When the NbCaO$_{3}$ (11$\bar{2}$0) surface [R3c, No. 161] (8.3 Å thick) is calculated with PBEsol, the density of states N(E) averaged over approximately E$_{F}$ ± 0.2 eV is 0.398 states/eV per atom.
We ran HISS on Na replacing Ti (site 2 of 2) in Ni3Ti-type Pt$_{3}$Ti (1/8 substitution) and found that its density of states N(E) averaged over approximately E$_{F}$ ± 0.4 eV is 0.357 states/eV per atom.
We ran r²SCAN on In$_{2}$AlCu$_{2}$Ni$_{2}$ [Amm2, No. 38] and found that its formation energy per atom is -0.10 eV/atom.
We ran rev-vdW-DF2 on ScPS$_{4}$ [P$\bar{1}$, No. 2] and found that its average volume per atom is 21.6 Å^3/atom.
We ran HSE06 on O substituting for H in Cs2LiMnH6 [P-3m1] (5.56% O) (remark: doubtful) and found that its calculated largest gap near E$_{F}$ is 2.060 eV.
When ScY$_{2}$As$_{2}$ [P4/mbm, No. 127] is calculated with LDA, the density of states N(E) averaged over approximately E$_{F}$ ± 0.4 eV is 0.775 states/eV per atom.
When La5CSe4 [I4] is calculated with r²SCAN+SOC, the density of states N(E) averaged over approximately E$_{F}$ ± 0.4 eV is 0.462 states/eV per atom.
When a neutral vacant Se site (site 1 of 2) in ordered MoS$_{1.5}$Se$_{0.5}$ [R3m, No. 160] (supercell size: 36 atoms, reference: pure elements) is calculated with rVV10, the formation enthalpy is 2.37 eV.
When a thin film exposing the (100) face of Ga$_{3}$Co$_{4}$V (approximately 8 Å thick, {110} in cubic notation) is calculated with r²SCAN (remark: doubtful), the calculated energy gap is 0.00 eV.
We ran HSE06 on CdPb$_{2}$SSe$_{2}$ [I4mm, No. 107] and found that its formation energy per atom is -0.58 eV/atom.
When NiCsC$_{2}$N$_{2}$Br [I4/mmm, No. 139] is calculated with BEEF-vdW, the calculated largest gap near E$_{F}$ is 0.843 eV and the calculated E$_{LUMO}$ − E$_{HOMO}$ is 0.843 eV.
We ran rSCAN on Mg2Cd2HgS5 [Cm] and found that its calculated energy gap is 1.75 eV.
We ran HSE06 on I replacing Te in Ag$_{3}$SiTe$_{4}$ [I$\bar{4}$2m, No. 121] (1/16 substitution) (remark: doubtful: it includes the strain energy of another functional's geometry) and found that its substitution energy E$_{sub}$ is -0.62 eV.
We ran vdW-DF3-opt2 on a neutral Sc vacancy (13-fold site) in Sc8Se [P-62m] (27-atom cell, Se-rich) (remark: doubtful: it includes the strain energy of another functional's geometry) and found that its formation enthalpy is 1.77 eV.
We ran r²SCAN on Suzuki-type FeLi$_{6}$Cl$_{8}$ (remark: doubtful: the average over energy may be far from the value at the Fermi level itself, and can even change the other way) and found that its density of states N(E) averaged over approximately E$_{F}$ ± 0.4 eV is 0.280 states/eV per atom.
When the Pt$_{3}$Cr (0001) surface [P6$_{3}$/mmc, No. 194] (6.7 Å thick) is calculated with r²SCAN, the net magnetic moment μ is 0.88 μB/atom.
When the ZnAuRh$_{2}$Ba$_{4}$ (11$\bar{2}$0) surface [P$\bar{6}$m2, No. 187] (6.8 Å thick) is calculated with r²SCAN, the E$_{surf}$ is 0.56 J/m2.
We ran PBEsol on Cu3AgSb4 [Cm] and found that its density of states N(E) averaged over approximately E$_{F}$ ± 0.4 eV is 0.421 states/eV per atom and its mixing enthalpy with respect to Cmcm AgSb and Cmcm CuSb is 22.00 meV/atom.
We ran HISS on the famatinite-type In$_{0.25}$Ga$_{0.75}$N (100) surface (11.6 Å thick) and found that its E$_{vac}$ − E$_{CBM}$ is 3.09 eV.
We ran v2-sregTM on a thin film exposing the (110) face of InPt$_{2}$Sc (approximately 7 Å thick) and found that its workfunction is 4.32 eV.
When the AlPtLa (001) surface [Pnma, No. 62] (7.8 Å thick) is calculated with MS-PBEl (remark: doubtful: it includes the strain energy of another functional's geometry), the E$_{surf}$ is 1.23 J/m2.
We ran PBEsol on a (100) film of Rh2AgSn2 (about 11 Å thick (on the ordered crystal's own axes), with Ir for the outermost Rh) and found that its workfunction is 4.76 eV.
We ran r²SCAN on the MnCrVTi (110) surface [F$\bar{4}$3m, No. 216] (4.1 Å thick) and found that its E$_{surf}$ is 2.80 J/m2.
When the VP$_{4}$ (001) surface [C2/m, No. 12] (4.9 Å thick) is calculated with r²SCAN+rVV10 (remark: doubtful: it includes the strain energy of another functional's geometry), the E$_{surf}$ is 1.81 J/m2.
We ran optB88-vdW on a neutral Rh-on-La antisite in LaRhSn5 [P4/mmm] (28-atom cell) and found that its density of states N(E) averaged over approximately E$_{F}$ ± 0.4 eV is 0.457 states/eV per atom.
We ran LDA on Hf2NbTe6 [C2/m] (remark: doubtful: it includes the strain energy of another functional's geometry) and found that its formation energy per atom is -0.64 eV/atom.
We ran PBEsol on a thin film exposing the (001) face of AlPt$_{6}$Y$_{2}$ (about 12 Å thick, orientation given in the ordered crystal's axes, with copper in place of the outermost platinum) and found that its workfunction is 4.27 eV.
When SbGaO3 [Cm] is calculated with HSE06, the directional harmonic mean hole mass ⟨1/m$_{h}$*⟩⁻¹ is 1.395 mₑ.
When Zn$_{3}$BeSe$_{4}$ [R3m, No. 160] is calculated with PET-OMat-S (machine-learned potential), the average volume per atom is 22.1 Å^3/atom.
We ran PBEsol on the (100) surface of LaPdZnGe2 [I-4m2] (4.2 Å film) and found that its density of states N(E) averaged over approximately E$_{F}$ ± 0.2 eV is 0.337 states/eV per atom.
When the FeZr$_{3}$ (100) surface [Cmcm, No. 63] (4.9 Å thick) is calculated with r²SCAN+rVV10, the density of states N(E) averaged over approximately E$_{F}$ ± 0.2 eV is 0.824 states/eV per atom, the spin polarization near E$_{F}$ is -41.26 % and the highest spin magnetic moment among all atomic sites is 2.517 μ_B.
When a neutral vacant Zn site in Zn$_{2}$CuPd$_{6}$ [Fmmm, No. 69] (27 atoms per supercell) is calculated with r²SCAN, the average outward relaxation of the first-neighbor shell around the defect is -0.028 Å and the largest displacement of a host atom is 0.106 Å.